DFT results

non-crystalline HfO2 with 6.7 OH groups per square nanometre and Mo(=NtBu)2(NMe2) grafted onto O by dimethylamine elimination between Mo(=NtBu)2(NMe2)2 and a surface O-H group, H2 adsorbed, 2.39 nm² cell, gas at 10 Pa / transition-state theory on HSE06-D3(BJ)//r²SCAN+rVV10 (remark: not checked against measurements; one patch of a glass that a learned potential made; the reference surface relaxed to a lower form) / log10 of the equilibrium fractional coverage by the intact molecule, ignoring reactions (250 °C): -7.4